According to rev-vdW-DF2, CH3NCCH2 on the Sc/Si-terminated ScSi(010) surface (c < a < b setting) has a d_min(C–Sc), adsorbate C to surface Sc of 2.65 Å, a d_min(C–Si), adsorbate C to surface Si of 1.90 Å, a d_min(N–Sc), adsorbate N to surface Sc of 2.30 Å, a longest intra-adsorbate C-H bond length of 1.11 Å, a r(C–C) within the adsorbate of 1.42 Å and a longest intra-adsorbate C-N bond length of 1.46 Å.